orthorhombic ordered BaZn0.75Cd0.25Sn (space group Imm2) was studied in r²SCAN, where its average distance d_avg from Cd to the 3 nearest atoms equals 2.808 Å.